First-principles data

fluorite-type Ga₂Pt [Fm-3m, no. 225], sheared by +3.38% between the [110] and [001] axes by GGA-PBE -> electronic density of states near the Fermi level (within about 0.2 eV) 0.420 states/eV per atom, ⟨vF⟩ 9.709 10⁵ m/s, strain energy Es 1.993 meV atom⁻¹, shear stress 1.020 GPa